DFT results

According to HSE12s, Y4Au3Sb (I4/mmm) has a V/N of 24.3 A^3/atom.
At the MACE-MPA-0 (machine-learned potential) level, Cu₂Ta (Fmmm, No. 69) shows a V/N of 14.1 A^3/atom.